Simulation summary

| crystal | case | method | remark | result |
|---|---|---|---|---|
| oxygen interstitial near the heterointerface of an amorphous HfO₂ film on amorphous SiO₂ | 4.0 Å inside a-SiO₂ from interface 1, coordinated by 2 O (q = +2) or 3 Hf (q = -2) | TASK | one site in one model; the defect moves or rebonds away from this site; its depth differs with its charge; the same calculation in HSE06 missed its lab check | effective correlation energy U (negative for negative-U behavior), charge state +1 0.55 eV; effective correlation energy U (negative for negative-U behavior), charge state 0 0.47 eV |
| interstitial C near the interface of amorphous HfO2 on amorphous In3GaZn2O8 | 0.9 Å into the amorphous In3GaZn2O8 from interface 2, bonded to 3 O at charge +4, bonded to 1 In + 2 O at charge +2 | r²SCAN | one site in one model; includes a wider rearrangement of the stack; not converged with the cell's size; its depth differs with its charge; the same calculation in HSE06 missed its lab check | effective correlation energy U (negative for negative-U behavior), charge state +3 -2.68 eV |
| interstitial In near the interface of amorphous Al2O3 on amorphous InGaZn4O7 | 0.7 Å into the amorphous InGaZn4O7 from interface 2, bonded to 5 O at charge +3, bonded to 5 O at charge +1 | TASK | one site in one model; includes a wider rearrangement of the stack; the defect moves or rebonds away from this site; not converged with the cell's size; the same calculation in HSE06 missed its lab check | effective correlation energy U (negative for negative-U behavior), charge state +2 -0.34 eV |
| near-interface O vacancy in Si₄O₅N₂/Si(001) | d = 4.8 Å from interface 2 into a-Si₄O₅N₂, local coordination 2 × Si | r²SCAN | one site in one model; the carrier is trapped on other atoms nearby; its rebonding leaves an atom further out short of a bond; not converged with the cell's size; the same calculation in HSE06 missed its lab check | effective correlation energy U (negative for negative-U behavior), charge state +1 -0.82 eV |
| interstitial Ge near the interface of HfO2/SiO2 on Si0.75Ge0.25(001) strained to Si | 0.3 Å into the Si0.75Ge0.25 from interface 4, the lower (001) face of Si0.75Ge0.25 against SiO2, bonded to 3 Ge + 2 Si at charge +2, bonded to 1 Ge + 1 H + 1 Si at charge -1 | TASK | one site in one model; the defect moves or rebonds away from this site; the same calculation in HSE06 missed its lab check | effective correlation energy U (negative for negative-U behavior), charge state +1 -0.61 eV; effective correlation energy U (negative for negative-U behavior), charge state 0 2.38 eV |
| interstitial O near the interface of SiO₂ on Si₀.₇₅Ge₀.₂₅(001) strained to Si | 1.9 Å into amorphous SiO₂ from interface 1, bonded to 1 Ge + 2 Si at charge +1 and to 2 Si at charge -2 | r²SCAN | one site in one model; its depth differs with its charge; the same calculation in HSE06 missed its lab check | effective correlation energy U (negative for negative-U behavior), charge state 0 3.47 eV |
| In monovacancy near the interface of Al₂O₃-capped, As-terminated In₀.₅Ga₀.₅As(001) | In₀.₅Ga₀.₅As side of interface 2, 5.4 Å in, lower (001) face of In₀.₅Ga₀.₅As with As termination against Al₂O₃, 4 As first neighbours | TASK | one site in one model; the same calculation in HSE06 missed its lab check | effective correlation energy U (negative for negative-U behavior), charge state -1 0.98 eV; effective correlation energy U (negative for negative-U behavior), charge state -2 -0.23 eV |
| self-trapped holes (a peroxide at charge +2) in amorphous Ga-Zn oxide (Ga:Zn = 1:5) | on atoms within a few Å of an O site at the top of the valence band, originally bonded to Ga at 1.89 Å, Zn at 2.02 Å, Zn at 2.08 Å, Zn at 2.16 Å | HSE06 (relaxed in HSE06) | a learned potential made the glass; not checked against measurements, and a related check on crystals missed; one site in one model; includes a lasting rearrangement of the glass; a lower form of another sort isn't counted | effective correlation energy U_eff -1.75 eV |
| As on Ga's site near the interface of HfO2 on GaAs(110) | 1.1 Å into the GaAs from interface 2, the lower (110) face of GaAs against HfO2, at a site bonded to 3 As + 1 O | HISS | one site in one model; includes a wider rearrangement of the stack; not converged with the cell's size; the same calculation in HSE06 missed its lab check | effective correlation energy U (negative for negative-U behavior), charge state 0 1.49 eV |
| interstitial H near the Al₂SiO₅/GaN(0001) interface | 2.5 Å into the amorphous Al2SiO5 from interface 1, the Ga face, (0001), of GaN against Al2SiO5, bonded to 1 O at charge +1, bonded to 1 Al + 1 Si at charge -1 | r²SCAN | one site in one model; includes a wider rearrangement of the stack; the same calculation in HSE06 missed its lab check | effective correlation energy U (negative for negative-U behavior), charge state 0 -3.85 eV |
| Si_i near the SiO₂/Si₃N₄ interface | 6.6 Å into amorphous Si₃N₄ from interface 2, bonded to 4 N at charge +4 and to 1 H + 2 N + 1 Si at charge -2 | HISS | one site in one model; its rebonding leaves an atom further out short of a bond; the defect moves or rebonds away from this site; not converged with the cell's size; the same calculation in HSE06 missed its lab check | effective correlation energy U (negative for negative-U behavior), charge state +2 1.78 eV; effective correlation energy U (negative for negative-U behavior), charge state +1 -0.30 eV |
| Si vacancy near the interface of SiO₂ on the (112̄0) face of 4H-SiC | 3-C, 1-O bonded site in 4H-SiC, 0.7 Å from interface 2 | HSE | one site in one model; the defect moves or rebonds away from this site; includes a wider rearrangement of the stack; its rebonding leaves an atom further out short of a bond; a broken-symmetry spin state; this method missed its lab check | effective correlation energy U (negative for negative-U behavior), charge state 0 -1.26 eV; effective correlation energy U (negative for negative-U behavior), charge state -1 0.98 eV |
| oxygen interstitial near the heterointerface of an amorphous HfO₂ film on amorphous Al₂O₃ | 5.8 Å from interface 1 in a-HfO₂, coordinated by 3 Hf and 1 O in the +2 charge state and by 4 Hf in the -2 charge state | TASK | one site in one model; includes a wider rearrangement of the stack; the defect moves or rebonds away from this site; not converged with the cell's size; its depth differs with its charge; the same calculation in HSE06 missed its lab check | effective correlation energy U (negative for negative-U behavior), charge state 0 0.46 eV; effective correlation energy U (negative for negative-U behavior), charge state -1 -0.31 eV |
| V_N near the interfaces of Si₃N₄ on polar-terminated GaN | in GaN, 0.8 Å from interface 2 (GaN (0001̄), N face, against Si₃N₄), 3 Ga + 1 Si neighbours | TASK | one site in one model; not converged with the cell's size; the same calculation in HSE06 missed its lab check | effective correlation energy U (negative for negative-U behavior), charge state 0 -0.57 eV; effective correlation energy U (negative for negative-U behavior), charge state -1 1.02 eV; effective correlation energy U (negative for negative-U behavior), charge state -2 0.17 eV |
| a-Y₂O₃/a-SiO₂ interface with a nearby oxygen vacancy | distance to interface 1 = 0.2 Å, in a-SiO₂, nearest neighbors 2 × Si, 1 × Y | TASK | one site in one model; not converged with the cell's size; the same calculation in HSE06 missed its lab check | effective correlation energy U (negative for negative-U behavior), charge state +1 -1.49 eV |
| N on Si's site near the interface of pseudomorphic Si0.75Ge0.25 on Si(001) | 2.4 Å into the Si from interface 1, Si coordination 4 | HSE | one site in one model; this method missed its lab check | effective correlation energy U (negative for negative-U behavior), charge state 0 0.49 eV |
| interstitial O in amorphous In-Ga-Zn oxide (In:Ga:Zn = 2:3:1) | at a site where it rests at charge 0 as a peroxide ion, with O bonded to Ga at 1.90 Å, In at 2.16 Å, and O bonded to Ga at 1.94 Å, Zn at 2.18 Å | DD-PBE0 | a learned potential made the glass; not checked against measurements, and a related check on crystals missed; a single hole may be bound too weakly; one site in one model; includes a lasting rearrangement of the glass | effective correlation energy U_eff -1.01 eV |
| O vacancy near the interface of Hf₀.₅Zr₀.₅O₂/SiO₂ on the Si(001) substrate | 2.7 Å into the amorphous Hf0.5Zr0.5O2 from interface 2, the first interface of SiO2 with Hf0.5Zr0.5O2, at a site bonded to 1 Hf + 2 Zr | TASK | one site in one model; includes a wider rearrangement of the stack; not converged with the cell's size; a lower structure may be missing; the same calculation in HSE06 missed its lab check | effective correlation energy U (negative for negative-U behavior), charge state +1 -0.55 eV |
| missing arsenic atom near the interface of In₀.₅Al₀.₅As coherently grown on In₀.₅Ga₀.₅As(001) | 3.7 angstroms inside the In₀.₅Ga₀.₅As from interface 1, at a site with 2 Ga and 2 In bonds | TASK | one site in one model; the defect moves or rebonds away from this site; not converged with the cell's size; the same calculation in HSE06 missed its lab check | effective correlation energy U (negative for negative-U behavior), charge state -2 -0.16 eV |
| H_i in the interfacial region of Si₂N₂O on Si(001) | z = 4.5 Å into a-Si₂N₂O (z = 0 at interface 2), nearest bonded atoms 1 N at q = +1 and 1 N at q = -1 | HISS | one site in one model; its rebonding leaves an atom further out short of a bond; the H stays a proton, with its electrons on the stack's own atoms; its depth differs with its charge; the same calculation in HSE06 missed its lab check | effective correlation energy U (negative for negative-U behavior), charge state 0 -4.74 eV |
| H_i in the interfacial region of Si₃N₄ on Si(111) | 2.4 Å deep in the Si from interface 2, bonds to 1 Si at charge +1 vs. 1 Si at charge -1 | HSE | one site in one model; this method missed its lab check | effective correlation energy U (negative for negative-U behavior), charge state 0 -0.73 eV |
| oxygen interstitial near the heterointerface of an amorphous SiO₂ film on amorphous InGaZnO₄ | 1.2 Å into the amorphous InGaZnO4 from interface 1, bonded to 1 In + 1 O at charge +2, bonded to 2 Ga + 1 In at charge -2 | r²SCAN | one site in one model; the defect moves or rebonds away from this site; the same calculation in HSE06 missed its lab check | effective correlation energy U (negative for negative-U behavior), charge state 0 0.87 eV |
| interstitial H near the interface of SiO2 on the polar faces of GaN | 1.6 Å into the amorphous SiO2 from interface 1, the Ga face, (0001), of GaN against SiO2, bonded to 1 O at charge +1, bonded to 1 Ga at charge -1 | HISS | one site in one model; the H stays a proton, with its electrons on the stack's own atoms; the same calculation in HSE06 missed its lab check | effective correlation energy U (negative for negative-U behavior), charge state 0 -1.29 eV |
| an O vacancy near the interface of amorphous SiO2 on β-Ga2O3(-201) | 1.2 Å into the β-Ga2O3 from interface 2, at a site bonded to 3 Ga + 1 Si | HISS | one site in one model; not converged with the cell's size; the same calculation in HSE06 missed its lab check | effective correlation energy U (negative for negative-U behavior), charge state +1 -0.96 eV |
| missing arsenic atom near the interface of Al₀.₂₅Ga₀.₇₅As coherently grown on GaAs(001) | 5.0 angstroms inside the Al₀.₂₅Ga₀.₇₅As from interface 1, at a site with 1 Al and 3 Ga bonds | r²SCAN | one site in one model; includes a wider rearrangement of the stack; the same calculation in HSE06 missed its lab check | effective correlation energy U (negative for negative-U behavior), charge state +1 0.93 eV; effective correlation energy U (negative for negative-U behavior), charge state 0 -0.02 eV |
| Si vacancy near the SiO₂/Si(001) interface (model 3) | 0.5 Å into the Si from interface 1, Si coordination 4 | HSE | one site in one model; includes a wider rearrangement of the stack; its rebonding leaves an atom further out short of a bond; this method missed its lab check | effective correlation energy U (negative for negative-U behavior), charge state -1 -0.16 eV |
| V_In close to the interface of HfO₂ and In-terminated InAs(001) | InAs side of interface 2 between the lower cation-terminated InAs(001) surface and HfO₂, depth 0.2 Å, site bonded to 2 As and 3 O | r²SCAN | one site in one model; includes a wider rearrangement of the stack; the carrier is trapped on other atoms nearby; the defect moves or rebonds away from this site; not converged with the cell's size; the same calculation in HSE06 missed its lab check | effective correlation energy U (negative for negative-U behavior), charge state 0 -1.63 eV; effective correlation energy U (negative for negative-U behavior), charge state -1 1.13 eV |
| Ga_Si substitutional defect near the SiO₂/Al₀.₂₅Ga₀.₇₅N interface, polar-face model | Al₀.₂₅Ga₀.₇₅N(0001̄)/a-SiO₂, N face, interface 2, 5.8 Å into a-SiO₂, site coordinated by 4 O | HSE | one site in one model; includes a wider rearrangement of the stack; involves a charge at which the stack's own anions bond to each other; this method missed its lab check | effective correlation energy U (negative for negative-U behavior), charge state 0 -0.20 eV |
| interface-adjacent H interstitial at the coherent Al₀.₅Ga₀.₅N/GaN(0001) heterointerface | defect 2.7 Å deep in GaN from interface 1, gallium face (0001) in contact with Al₀.₅Ga₀.₅N, attached to 1 N when its charge is +1 and 3 Ga when it is -1 | r²SCAN | one site in one model; its depth differs with its charge; the same calculation in HSE06 missed its lab check | effective correlation energy U (negative for negative-U behavior), charge state 0 -1.55 eV |
| oxygen interstitial near the heterointerface of an amorphous HfO₂ film on amorphous InGaZn₄O₇ | distance to interface 2 = 0.1 Å, in a-HfO₂, CN(O) = 1 at q = +2, CN(Hf) = 2 and CN(In) = 1 at q = -2 | HSE | one site in one model; the defect moves or rebonds away from this site; its depth differs with its charge; this method missed its lab check | effective correlation energy U (negative for negative-U behavior), charge state 0 0.87 eV |
| N on O's site near the interface of amorphous Al2O3 on amorphous InGaZnO4 | 0.6 Å into the amorphous InGaZnO4 from interface 2, at a site bonded to 1 Al + 1 Ga + 1 In | r²SCAN | one site in one model; includes a wider rearrangement of the stack; not converged with the cell's size; an unsure charge correction; its depth differs with its charge; the same calculation in HSE06 missed its lab check | effective correlation energy U (negative for negative-U behavior), charge state +4 0.68 eV; effective correlation energy U (negative for negative-U behavior), charge state +3 -0.84 eV |
| a-La₂O₃/a-SiO₂ interface with a nearby oxygen vacancy | d = 2.4 Å from interface 1 into a-La₂O₃, local coordination 3 × La | HSE | one site in one model; a lower structure may be missing; this method missed its lab check | effective correlation energy U (negative for negative-U behavior), charge state +1 0.67 eV |